{"compound": "3C-SiC", "space_group": "F4̄3m, No. 216", "system": "vanadium incorporated on the Si sublattice, 3C polytype, charge -1, spin 1, about Td symmetry, nucleus: Si with 4 C at 1.85 to 1.90 Å, 3.09 Å from the atom with the most spin, mean of 12 alike", "method": "DFT-HSE06", "remark": "the isotropic part lacks core polarization", "²⁹Si Fermi contact term [MHz]": -15.2, "²⁹Si dipolar hyperfine coupling T (A∥ = a_iso + 2T) [MHz]": -0.84}